Calculated properties

Calculations on Cd3AlB8 (P6/mmm, #191) with PET-OMAD-S (machine-learned potential) (remark: without LO-TO splitting) yield a highest zone-center phonon of 812 cm⁻¹.
Calculations on Rb2K2Au4SeS3 (Imm2) with r²SCAN yield a volume of 29.7 Å³ per atom.
Calculations on ScInN2 (R-3m) with PBEsol yield an electron effective mass of 0.71 electron masses.
Calculations on Ni4NbV3 (I4/mmm, #139) with r2SCAN+rVV10 yield a volume of 12.1 Å³ per atom.
Calculations on CuC4N2H4Cl2 (C2/m, #12) with r2SCAN+D3(BJ) yield a lowest optical phonon at the zone centre (negative if imaginary) of 90.90 cm⁻¹.
Calculations on AgMg2AlTe4 (I-42m) (at 1.5 GPa) with OFR2 yield a theoretical smallest direct gap of 2.146 eV.
With HSE06+D3, we obtain for BSH (P21/m, #11) (constrained to the BSF lattice) a theoretical smallest direct gap of 4.591 eV.
Calculations on BaAl2O4 (C2, #5) with r²SCAN yield a highest zone-centre vibration of the computed cell of 970.8 cm⁻¹.
With PBEsol, we obtain for In2PbGeI4Br2 (Cm, #8) an electron effective mass of 0.51 electron masses.
Calculations on L12 Pt3Al (+1.6% (110) biaxial strain, out-of-plane dimension fixed) with MEAM (force field) (remark: without LO-TO splitting) yield a highest zone-center phonon of 340 cm⁻¹.
With PBEsol, we obtain for MgPb2Sn2S5 (R3m) a lattice constant a of 4.025 Å, a lattice constant c of 49.85 Å, a density of 5.957 g/cm³ and a mean distance to the nearest neighbour of 2.820 Å.
With r²SCAN, we obtain for ordered Mg0.2Zn0.8Se0.6Te0.4 (Cm, #8) (-2% isotropic strain within the (001) plane) a volume of 25.2 Å³ per atom.